r2SCAN molecular dynamics gives the aluminum recoil atom in aluminum antimonide in F-43m, No. 216 (144-atom simulation box at 0 K, one trajectory at recoil energy 20.6 eV, 4 bonded Sb neighbours, knock-on along [-1 0.15 0.55] at 46° to the direction towards one of them, Sb atom 5.0 Å forward along the recoil axis and 1.2 Å off it) a displacement of the primary knock-on atom from its lattice site at 404.51 fs of 4.83 Å, a displacement of the primary knock-on atom from its lattice site at 607.51 fs of 5.56 Å, a displacement of the primary knock-on atom from its lattice site at 911.2 fs of 4.83 Å and a displacement of the primary knock-on atom from its lattice site at 1369.18 fs of 4.84 Å.
PBEsol ΔSCF on r2SCAN+rVV10 geometries predicts that a surface Al atom (bonded to 3 N, and to O of the adsorbate; level with the adsorbate-free surface's top heavy atom; one of 2 alike) beside reacted hexafluoroacetylacetone (enol) (split into C5H2F5O2 (on Al and N) and F (on Al)) on clean AlN(10-10) surface (adsorbate coverage of 1.08 per nm²) (remark: its lab check passed, but had no case like this; its calibration, in a metal, may not carry over; other products may be lower) has an Al 2p3/2 core ionization energy (relative to the vacuum level of the surface with no adsorbate, calibrated using one experimental peak) of 78.57 eV.